With r²SCAN+U, we obtain for CeNiTeO₆ (No. 102) a volume of 12.6 Å3/atom.